crystal	symmetry	system	theory	remark	result
galena (lead(II) sulfide)	-	Ru_i, dopant-favourable growth limit, μ_Ru − μ_Ru(elemental) = 0 eV	r²SCAN+rVV10 with HSE06 band edges	a lower state may be missing; not checked against measurements	formation energy with Fermi level at valence band top (charge +4) 2.32 eV; formation energy with Fermi level at valence band top (charge +3) 2.10 eV; formation energy with Fermi level at valence band top (charge +2) 2.33 eV; formation energy with Fermi level at valence band top (charge +1) 2.78 eV; formation energy with Fermi level at valence band top (charge 0) 3.12 eV
dangling bond of N3≡Ga• type near the Al0.25Ga0.75N(0001)/Al2O3 interface	-	0.9 Å into the Al0.25Ga0.75N from interface 1, the Ga face, (0001), of Al0.25Ga0.75N against Al2O3, total charge 0, reaction: Ga-H + NH3 → Ga-NH2 + H2	DFT-HSE06	one path at one site in one model; an end point may not be fully relaxed; the path dips below its start; not checked against measurements	forward barrier 0.71 eV; reaction energy (final less initial state) 0.07 eV
aqueous cleavage of the Si-O bond of Si(C(CH3)3)(CH3)2-OSiH3 (a cluster model of a silylated oxide or low-k film) by HF2⁻	-	3 additional explicit water molecules, 1 M etchant, direct pathway without adduct formation	B3LYP-D4/C-PCM	this method missed its lab check	Gibbs energy rise at 25 °C (between the two points that set ωB97M-V's barrier) 116.7 kJ/mol
the reaction Ti(CH3)2Cp2* → Ti(CH3)Cp2* + CH3* on Si/Ti-terminated Ti5Si3(0001)	-	-	r²SCAN+rVV10//rev-vdW-DF2	this method puts whole depositions too far uphill; run without spin, with rev-vdW-DF2's change with spin added; the program warned about an electronic state; an adsorbate's ring lies on the surface, and has nearly left its metal	reaction energy (each species adsorbed separately) -3.10 eV
a free-standing (010) film of 6 cation layers cut from polar orthorhombic (Pca21) Hf0.5Zr0.5O2	-	polar axis c, Hf and Zr in alternate planes, 2×1 cell, bare, doped with 2 N for O and 1 O vacancy per 53 Å² cell, dopants in the outermost cation layer	r²SCAN+rVV10	not checked against measurements	mean change on doping in the bond vectors of cation layer 1 (counted from the face near the dopants) 0.52 Å; mean change on doping in the bond vectors of cation layer 2 (counted from the face near the dopants) 0.37 Å; mean change on doping in the bond vectors of cation layer 3 (counted from the face near the dopants) 0.42 Å; mean change on doping in the bond vectors of cation layer 4 (counted from the face near the dopants) 0.26 Å; mean change on doping in the bond vectors of cation layer 5 (counted from the face near the dopants) 0.08 Å; mean change on doping in the bond vectors of cation layer 6 (counted from the face near the dopants) 0.03 Å
Ru3 cluster on H-terminated Si(111) (one H per top Si atom)	-	lowest-energy structure found, surface reactions included	r²SCAN+rVV10	this method missed its lab check; an atom lies within the surface; the lowest form lies wholly beneath the top layer; it reacts with the surface, and a lower structure may well be missing	binding energy per atom against isolated adatoms (positive if bound) 0.62 eV; energy per atom relative to the bulk metal 1.19 eV
reaction Co(tmeda)Cl2(g) + 4/7 N2O(g) → Co(s) + 6/7 tmeda(g) + 2/7 HCN(g) + 4/7 CO(g) + 4/7 N2(g) + 2 HCl(g)	-	tmeda: tetramethylethylenediamine	ωB97M-V with measured sublimation enthalpies	this method missed its lab check	reaction enthalpy at 298 K 0.63 eV
A-type lanthana	-	Ni_La, spin state with total moment 2 μB for defect charge -1 and 1 μB for defect charge -2, metastable form of the defect at charge -1	DFT-r2SCAN	it has rearranged away from the named sites; such barriers missed their lab check, and real ones can be far lower	classical capture barrier from the configuration-coordinate curves (electron capture at charge -1) 0.11 eV; Marcus capture barrier (electron capture at charge -1) 0.10 eV
2H-molybdenum diselenide	-	Ti_i, dopant-favourable growth limit, μ_Ti − μ_Ti(elemental) = -1.76 eV	r²SCAN+rVV10 with HSE06 band edges	a lower state may be missing; an unsure finite-size correction; not checked against measurements	formation energy with Fermi level at valence band top (charge +4) 1.86 eV
In-Ga-Zn oxide (amorphous, 1:2:1 metal atomic ratio)	-	In atom (bonded to 6 O at 2.11 to 2.38 Å) (the higher in coupling of 2 such), pristine, quenched model 7	HSE06 on r²SCAN geometries	such values missed their lab check, which had only other elements; a learned potential made the glass; the sign means little, as η is near 1	quadrupole coupling C_Q of ¹¹⁵In 181 MHz
gas-phase abstraction Si(CH3)3(N(CH3)2) + Br → Si(CH3)3(N(CH2)(CH3)) + HBr	-	-	ωB97X-D3(BJ)	-	reaction entropy at 298 K and 1 bar 33.9 J/(mol K); zero-point contribution to the reaction enthalpy -19.8 kJ/mol
amorphous Ga-Zn oxide (Ga:Zn = 2:1)	-	Ga atom (bonded to 4 O at 1.81 to 1.91 Å), defect-free, quenched sample 8	DFT-r2SCAN	such values missed their lab check; a learned potential made the glass	quadrupole coupling C_Q of ⁷¹Ga 18.6 MHz; field-gradient asymmetry η 0.42
ruthenium monosilicide (RuSi)	Pm-3m	Mn diffusing by the vacancy mechanism, occupying the Si lattice site, associated with a missing Si atom	DFT-r2SCAN	not checked against measurements; activation energies built on it missed their lab check	migration barrier (in all three dimensions) 3.14 eV; top of the highest hop in which the guest moves (above the lowest guest-vacancy pair) 3.14 eV
AlN(10-10), with one OH on each top Al and one H on each top N	-	surface O atom (bonded to H and Al, and to Si of the adsorbate; donating an H bond to O; level with the adsorbate-free surface's top heavy atom) beside intact adsorbed SiH2Cl2, coverage 1.08 per nm²	HSE06 ΔSCF on r²SCAN+rVV10 geometries	its lab check passed, but had no case like this; the surface is metastable, as it has a lower form	core-level O 1s binding energy (from the vacuum level of the adsorbate-free surface, calibrated to one measured line) 537.68 eV
bilayer of WSiGeN4 (N-Si-N-W-N-Ge-N from the bottom) on WSiGeN4 (N-Ge-N-W-N-Si-N from the bottom) in AbBcBbA CbBaBbC stacking	-	stacking listed bottom to top, anions in uppercase	HSE06 on r²SCAN+rVV10 geometries	not checked against measurements	valence band maximum relative to the vacuum above (at Γ) -5.820 eV; share of the valence band maximum on layer 1 from the bottom 50 %; share of the valence band maximum on layer 2 from the bottom 50 %; conduction band minimum relative to the vacuum above (at K) -3.632 eV; share of the conduction band minimum on layer 1 from the bottom 50 %; share of the conduction band minimum on layer 2 from the bottom 50 %
bare monoclinic HfO2(-111)	-	Si atom (in C3H9OSi; bonded to O and 3 C) of reacted SiMe3(OH) (split into C3H9OSi (on Hf) and H (on O)), coverage 0.76 per nm²	r²SCAN on r²SCAN+rVV10 geometries	other products may be lower	Bader charge of Si (ground state) 2.91 e; Bader charge of Si (with the core hole, counting its charge) 2.29 e; adsorbate's gain of Bader electrons with the core hole (which overstates the charge transfer) 0.16
amorphous In-Zn mixed oxide with a molar In-to-Zn ratio of 5:1	-	H atom (of a hydroxyl; nearest O at 0.970 and 2.16 Å; its O has Zn at 2.18 Å (which has 5 O), In at 2.27 Å (6 O), In at 2.37 Å (6 O)) at interstitial H (charge -1; as a hydroxyl; nearest metals In at 2.4 Å, Zn at 2.5 Å, In at 2.7 Å, In at 2.9 Å and In at 2.9 Å)	DFT-r2SCAN	such values missed their lab check, which had only other elements; a learned potential made the glass; it may ionize in a larger cell; metals trap two of the electrons, and in HSE06 such forms are almost never as stable as charge +1	quadrupole coupling C_Q of ²H 0.283 MHz; field-gradient asymmetry η 0.02
antipolar orthorhombic (Pbca) ZrO2 with Ba on 3.12% of the cation sites and Ta on 6.25% of the cation sites	-	stress-free, one quasi-random Zr29Ta2BaO64 cell	HSE06 on r²SCAN+rVV10 geometries	not checked against measurements	calculated band gap (counting any defect levels) 4.8 eV
zinc-blende ZnSe	F-43m	Ba on Zn's site	DFT-HSE06	a charge may not be stable	highest stable charge 2 e
shorted capacitor with O-ended RuO2(100) electrodes on both sides of monoclinic (P21/c) HfO2 (001)	-	8 cation planes thick, clamped to the polar phase's lattice, twofold axis a along the polar phase's long axis, rutile RuO2 strained to fit the film, single domain, planes counted from an interface, mean of both sides	r²SCAN+rVV10	not checked against measurements; an electrode reconstructed; an interface reacted	density of states at the Fermi level in cation plane 1 0.042 per eV per cation; density of states at the Fermi level in cation plane 2 0.0020 per eV per cation; density of states at the Fermi level in cation plane 3 0.00019 per eV per cation; density of states at the Fermi level in cation plane 4 1.5e-05 per eV per cation
SiH2N(C(CH3)(NCH3))(CH3) on the CoSi2(110) surface terminated by both Co and Si	-	-	optB88-vdW//rev-vdW-DF2	the same calculation in rev-vdW-DF2 missed its lab check	formation energy (against CH4(g), NH3(g), SiH4(g) and H2(g)) 2.01 eV
MgZn7Se8	F-43m	Li on Zn's site, an ordered alloy, on the 4b site with 4 Se neighbours at a mean 2.47 Å, with the pure elements as reservoirs	DFT-HSE06	not checked against measurements	formation energy with Fermi level in mid gap -0.23 eV; most stable charge with Fermi level in mid gap -1 e; formation energy with Fermi level at valence band top (charge -1) 1.02 eV
CH3C(CH2)CH3 adsorbed on Si-terminated Mo3Si(110) precovered with 14.8 N per nm²	-	1.35 nm² cell	rev-vdW-DF2	the surface itself rearranges; the layer rearranges into a lower form than its reference; the layer has a lower arrangement that the search missed; may include a further rebuilding of the surface	shortest bond from adsorbate C to surface Si 2.21 Å; longest C-C bond length within the adsorbate 1.49 Å
In-Ga-Zn oxide (amorphous, 2:1:2 metal atomic ratio)	-	In atom (bonded to 5 O at 2.10 to 2.18 Å), pristine, quenched model 7	DFT-r2SCAN	such values missed their lab check, which had only other elements; a learned potential made the glass	quadrupole coupling C_Q of ¹¹⁵In 160 MHz; field-gradient asymmetry η 0.22